Task: estimate the LDA result for Al₆Ni (10-10) (R-3) (10.5 Å thick film).
Answer: workfunction 4.28 eV

Q: What does HSE06 give for MoV₂Ge₆ (001) (C222) (6.6 Å thick film)?
A: The workfunction is 4.16 eV.

Q: What does WC give for the (110) surface of Nb3Au (P4/mmm) (11.9 Å film)?
A: The workfunction is 4.50 eV.

Q: What does r2SCAN give for a (10-10) thin film of Ti₂WO₆ (ca. 13 Å thick, in the ordered crystal's own setting) (remark: doubtful)?
A: The workfunction is 3.22 eV.

Q: What does r2SCAN give for Mn₅MoV₄ (101) (P4/mmm) (11.2 Å thick film)?
A: The workfunction is 3.90 eV.

Q: What does PBEsol give for Rh₄YMgSb₂ (11-20) (R-3m) (8.9 Å thick film)?
A: The workfunction is 4.00 eV.

Task: estimate the HSE06 result for CuRh₂W (100) (I4/mmm) (3.9 Å thick film).
Answer: workfunction 4.96 eV

Q: What does SOGGA give for a (101) thin film of AgSr₂ (thickness ≈ 10 Å, Ba substituted for the outermost Sr)?
A: The workfunction is 2.36 eV.

Q: What does r2SCAN give for the (100) surface of PdAu3In2 (C2/m) (5.9 Å film) (remark: doubtful: the k-mesh, or the interpolation on it, may be too coarse)?
A: The workfunction is 4.45 eV.

Q: What does vdW-DF3-opt1 give for PtZr₂Ge (100) (P2₁/m) (10.2 Å thick film)?
A: The workfunction is 4.04 eV.

Task: estimate the SG4 result for AlTi₂ (10-10) (P-62m) (8.7 Å thick film).
Answer: workfunction 3.35 eV

Task: estimate the r2SCAN result for NiCo₂VSi₅ (11-20) (P3m1) (3.8 Å thick film).
Answer: workfunction 4.72 eV

Task: estimate the r2SCAN result for the (100) surface of Rh5Pt2 (I4/mmm) (4.0 Å film).
Answer: workfunction 4.60 eV

Q: What does r2SCAN give for Cu₂La₃ (101) (I4/mmm) (7.1 Å thick film)?
A: The workfunction is 3.20 eV.

Q: What does HISS give for Ba₆O₅F (010) (C2/m) (17.4 Å thick film)?
A: The workfunction is 2.47 eV.

Task: estimate the BLYP result for the (100) surface of TaPd8 (I4/mmm) (12.4 Å film).
Answer: workfunction 4.32 eV